Computed values

formula  space group  case  theory  remark  result  expt.
InGa6P7  P1, triclinic  -  LDA  -  theoretical largest energy gap near the Fermi level 1.306 eV; theoretical occupied-unoccupied gap 1.306 eV  -
chalcopyrite magnesium germanium arsenide  -  Co_Mg defect, 1 in 8  HSEsol  -  theoretical largest energy gap near the Fermi level 1.341 eV; theoretical occupied-unoccupied gap 1.341 eV; total magnetic moment per cell 3 μB; highest spin magnetic moment among all atomic sites 2.528 μB  -
Ca2Ni2GaC  Immm  neutral Ca interstitial, 24-atom cell, from the pure elements  PET-OMAD-S (machine-learned potential)  -  defect formation enthalpy ΔH_f 1.87 eV  -
La2TaN3O  Immm, orthorhombic  (100) surface plane, 5.9 Å film  HISS  doubtful: it includes the strain energy of another functional's geometry  surface energy 1.65 J/m^2  -
SiGe  P4122  (001) surface, 4.2 Å film, hydrogen-capped  HISS  -  theoretical band-gap energy 3.64 eV  Si0.5Ge0.5 (alloy, amorphous): optical gap = 1.43 eV (film, hydrogenated a-Si,Ge:H, about 50 at.% Ge, magnetron sputtered, Tauc plot)
beta-molybdenum digermanide  -  Sc_Ge defect, 1 in 18  r²SCAN  -  cell parameter a 3.321 angstrom; lattice parameter c 8.312 angstrom; ⟨d⟩ from the doped site to its 10 NNs 2.794 angstrom; relative change in mean atomic volume 1.566 %  -
MgLa3Al  Cmcm, orthorhombic  -  r²SCAN  -  mean density of states in a window of roughly ±0.2 eV centred on E_F 0.910 states/eV per atom  -
YbMn2Ge2  I4/mmm, tetragonal  (100) surface plane, 5.8 Å film  HSE  -  theoretical band-gap energy 0.00 eV  -
ZrCd  P4/nmm, tetragonal  (001) surface plane, 8.9 Å film  v2-sregTM  -  work function Φ 4.11 eV  -
BaAlSiF  P4/nmm  (100) surface, 12.6 Å film  GGA-PBEsol  -  surface energy 0.75 J/m^2  -
Hg4Ag2Pd3  Fmm2, orthorhombic  -  OFR2  -  mean density of states in a window of roughly ±0.4 eV centred on E_F 0.340 states/eV per atom  -
HfNb2Ga2  P4/mbm  (100) surface, 7.0 Å film  r²SCAN  -  surface energy 2.63 J/m^2  -
MgCu2GeSe4  I-42m, tetragonal  (100) surface plane, 14.3 Å film  LDA  -  EA 5.33 eV  -
Ca2Pt7CuP3  I-4m2, tetragonal  neutral V_Ca defect, 26-atom cell, from the pure elements  HSE  doubtful: it includes the strain energy of another functional's geometry  defect formation enthalpy ΔH_f 4.13 eV  -
VMoF6  R-3, rhombohedral  -  PET-OMat-S (machine-learned potential)  -  mean atomic volume 14.7 Å³/atom  -
Ba2Rh  P42/mnm  neutral Ba interstitial, 24-atom cell, Ba-rich  r²SCAN  -  defect formation enthalpy ΔH_f 0.39 eV  -